DFT results

TiGe [No. 216]; HSE06 hybrid DFT (remark: doubtful: the step to a band edge, which was taken from another method's bands, may not hold here); theoretical energy band gap 0.7 eV